Simulation summary

Ta3NbW2C3 in P3m1, no. 156 was studied in HISS, where its density of states within about 0.2 eV of the Fermi energy equals 0.252 states/eV per atom. La2InGa in P4/mmm, no. 123 was studied in HSE06, where its density of states within about 0.2 eV of the Fermi energy equals 0.413 states/eV per atom and its average vF equals 4.309 10⁵ m/s. MoGeSi in C2/m, no. 12 was studied in HISS, where its density of states within about 0.2 eV of the Fermi energy equals 0.050 states/eV per atom. HfWSi in Ima2, no. 46 was studied in LDA, where its density of states within about 0.2 eV of the Fermi energy equals 0.525 states/eV per atom. Ba2Rh2Zn in R-3m was studied in AM05 (remark: doubtful), where its density of states within about 0.2 eV of the Fermi energy equals 0.678 states/eV per atom. Ta4AlW5 in P4/mmm, no. 123 was studied in GGA-PBEsol, where its density of states within about 0.2 eV of the Fermi energy equals 0.725 states/eV per atom, its isotropic shear modulus μ (Hill approximation) equals 90.25 GPa, its modulus of elasticity (Hill average) equals 241.9 GPa, its elastic stiffness constant C11 equals 372.5 GPa, its elastic stiffness constant C12 equals 195.4 GPa and its elastic stiffness constant C13 equals 180.7 GPa. TaNi3 in Pm-3m, no. 221 was studied in HSE06, where its density of states within about 0.2 eV of the Fermi energy equals 1.524 states/eV per atom and its average vF equals 1.847 10⁵ m/s. Within GGA-PBEsol, SnSi4C2Ge3 in Imm2 is found to have a density of states within about 0.2 eV of the Fermi energy of 0.150 states/eV per atom. Ta3WCo2 in Fmm2, no. 42 (-1.5% biaxial strain in the (001) plane) was studied in GGA-PBEsol, where its density of states within about 0.2 eV of the Fermi energy equals 0.848 states/eV per atom, its strain energy Es equals 7.456 meV atom⁻¹ and its avg. in-plane stress (+ = tension) equals -5.567 GPa. Hf2Mo2CN3 in P4/mmm, no. 123 was studied in GGA-PBEsol, where its density of states within about 0.2 eV of the Fermi energy equals 0.535 states/eV per atom, its isotropic shear modulus μ (Hill approximation) equals 156.3 GPa, its modulus of elasticity (Hill average) equals 401.7 GPa, its elastic stiffness constant C11 equals 676.2 GPa, its elastic stiffness constant C12 equals 173.7 GPa and its elastic stiffness constant C13 equals 127.3 GPa. Within r²SCAN+D3(BJ)-ATM, Si2CGe in P-4m2, no. 115 (at 5 GPa) is found to have a density of states within about 0.2 eV of the Fermi energy of 0.148 states/eV per atom. TiAgB in Cmcm, no. 63 (-1.2% biaxial strain in the (100) plane) was studied in AM05, where its density of states within about 0.2 eV of the Fermi energy equals 0.393 states/eV per atom.